First-principles data

Formula & Space group & Case & Functional & Remark & Result \\
\hline
BaLa$_{2}$Co intermetallic & No. 164 & (10$\bar{1}$0) surface, slab thickness = 10.5 Å & HSE & doubtful: it includes the strain energy of another functional's geometry & surface energy 0.52 J/m^2 \\
Y2ZnAl & Fm-3m & - & r²SCAN & - & lattice parameter along the a axis 7.181 Å \\
ScHfCo2 & P4/mmm & (110) surface, 4.4 Å film & GGA-PBEsol & - & E$_{vac}$ − E$_{F}$ 3.74 eV \\
platinum vanadium selenide PtV$_{2}$Se$_{6}$ & No. 12 & neutral vanadium interstitial, 27 atoms per supercell, pure elements as reference & r2SCAN+D3(BJ) & - & ΔE$_{f}$ -1.61 eV \\
Y3Au2Ga & P4/mmm & - & PET-MAD-S 1.6 (machine-learned potential) & - & elastic stiffness coefficient c$_{44}$ 32.12 GPa; Poisson's ratio from the Hill-averaged bulk and shear moduli 0.324; longitudinal sound speed in the polycrystalline material 3.579 km/s; v$_{t}$ (polycrystal) 1.825 km/s; Debye temperature Θ$_{D}$ from the average sound velocity 213.9 K \\
indium zinc bromide InZnBr$_{3}$ & No. 1 & Ag-on-Zn substitution (site 1 of 2), 1 in every 6 substituted & r²SCAN & doubtful: it includes the strain energy of another functional's geometry & ΔE$_{sub}$ 1.96 eV \\
Ga$_{3}$In$_{3}$STe$_{5}$ & No. 8 & two-dimensional structure, 1L & rVV10 & doubtful & CBM depth below vacuum 4.23 eV \\
ruthenium cobalt nickel germanide Ru$_{2}$CoNiGe$_{4}$ & No. 8 & (010) surface, slab thickness = 9.3 Å & HSEsol & doubtful: it includes the strain energy of another functional's geometry & surface energy 2.00 J/m^2 \\
Sn$_{4}$TeS$_{7}$ & No. 42 & - & rVV10 & - & bulk modulus 30 GPa \\
rhombohedral CuLaO$_{3}$ & - & - & LDA & - & electronic density of states near the Fermi level (within about 0.4 eV) 0.252 states/eV per atom \\
Au$_{3}$Sn intermetallic & No. 63 & - & r2SCAN+SOC & doubtful: it includes the strain energy of another functional's geometry & E$_{f}$ 0.00 eV atom⁻¹ \\
BaO$_{2}$F & No. 160 & neutral O monovacancy (5-fold site), 32 atoms per supercell, pure elements as reference & GGA-PBEsol & - & ΔE$_{f}$ 0.98 eV \\
Ge$_{3}$Si$_{2}$ & No. 119 & neutral Si monovacancy (site 1 of 2), Ge-rich limit, 30-atom supercell & r2SCAN+rVV10 & - & ΔE$_{f}$ 3.10 eV \\
niobium tungsten molybdenum sulfide NbW$_{2}$MoS$_{8}$ & No. 44 & Sb-on-W substitution, 1 in every 4 substituted & r2SCAN+D3(BJ) & - & ΔE$_{sub}$ 5.13 eV \\
indium aluminum antimonide In$_{2}$Al$_{5}$Sb$_{7}$ & No. 44 & - & GGA-PBEsol & - & lattice parameter along the a axis 4.435 Å; lattice parameter b 30.97 Å; c-axis lattice parameter 6.237 Å \\
Mn$_{2}$Fe$_{5}$Co intermetallic & No. 139 & Ru-on-Co substitution, 1 in every 4 substituted & LDA & - & electronic density of states near the Fermi level (within about 0.4 eV) 1.370 states/eV per atom; near-E$_{F}$ spin polarization 22.98 %; net spin magnetization integrated over the cell 54.56 Bohr magnetons; maximum spin magnetic moment on a single atom 2.012 Bohr magnetons \\